{"compound": "monoclinic Pd₂Ag₅", "space_group": "C2/m, monoclinic", "method": "GGA-PBEsol", "N(E) within ~0.4 eV of E_F [states/eV per atom]": 0.288}